{"formula": "trigonal lithium niobium selenide (LiNb2Se4)", "sg": "P-3m1, No. 164", "xc": "r2SCAN+rVV10", "shear modulus [GPa]": 37, "Young's modulus [GPa]": 92}
{"formula": "CaFe2O4-type SrSc2O4", "xc": "r2SCAN", "shear modulus [GPa]": 90, "Young's modulus [GPa]": 227}
{"formula": "trigonal bismuth platinum telluride (BiPt2Te3)", "sg": "P3m1, No. 156", "xc": "r2SCAN+rVV10", "shear modulus [GPa]": 32, "Young's modulus [GPa]": 81}
{"formula": "tetragonal lithium nickel carbide (Li2Ni2C)", "sg": "P4/mmm, No. 123", "xc": "r2SCAN", "shear modulus [GPa]": 51, "Young's modulus [GPa]": 132}
{"formula": "hexagonal Ti3C2S", "sg": "P63/mmc, No. 194", "xc": "r2SCAN+rVV10", "shear modulus [GPa]": 159, "Young's modulus [GPa]": 382}
{"formula": "Li2MgGeO4", "sg": "Pc", "xc": "r2SCAN", "shear modulus [GPa]": 46, "Young's modulus [GPa]": 117}
{"formula": "G-phase Zr6Co16Ge7", "xc": "r2SCAN", "shear modulus [GPa]": 102, "Young's modulus [GPa]": 256}
{"formula": "antiperovskite Pr3InN", "sg": "Pm-3m", "xc": "r2SCAN", "shear modulus [GPa]": 54, "Young's modulus [GPa]": 131}
{"formula": "trigonal indium zirconium telluride (InZr4Te8)", "sg": "P-3m1, No. 164", "xc": "r2SCAN", "shear modulus [GPa]": 13, "Young's modulus [GPa]": 31}
{"formula": "tetragonal tantalum cobalt boride (Ta3Co5B2)", "sg": "P4/mbm, No. 127", "xc": "r2SCAN", "shear modulus [GPa]": 140, "Young's modulus [GPa]": 355}
{"formula": "cubic Sc2PdAl intermetallic", "sg": "Fm-3m, No. 225", "xc": "r2SCAN", "shear modulus [GPa]": 33, "Young's modulus [GPa]": 90}
{"formula": "PbGeS2", "sg": "Pmc21", "xc": "r2SCAN+rVV10", "shear modulus [GPa]": 25, "Young's modulus [GPa]": 62}
{"formula": "orthorhombic scandium tin antimonide (Sc3SnSb2)", "sg": "Cmcm, No. 63", "xc": "r2SCAN", "shear modulus [GPa]": 37, "Young's modulus [GPa]": 95}
{"formula": "monoclinic Sc8RuAg2 intermetallic", "sg": "C2/m, No. 12", "xc": "r2SCAN", "shear modulus [GPa]": 36, "Young's modulus [GPa]": 94}
{"formula": "orthorhombic vanadium molybdenum oxide (VMo2O6)", "sg": "Pmn21, No. 31", "xc": "r2SCAN+U", "shear modulus [GPa]": 105, "Young's modulus [GPa]": 276}
{"formula": "monoclinic lanthanum gallium tantalum oxide (La6Ga11TaO28)", "sg": "C2, No. 5", "xc": "r2SCAN", "shear modulus [GPa]": 43, "Young's modulus [GPa]": 116}